orthorhombic NbW₂Mo₃ intermetallic (Amm2) was studied in r2SCAN meta-GGA, where its lattice parameter a equals 3.178 Å, its lattice constant b equals 4.507 Å, its lattice parameter c equals 13.46 Å, its theoretical density equals 12.89 g cm⁻³ and its nearest-neighbor distance averaged over all atoms equals 2.729 Å. Nb2Ru (P-3m1) (at 6 GPa) was studied in HSE06 hybrid DFT (remark: without LO-TO splitting), where its ω_max(Γ) equals 266 cm-1.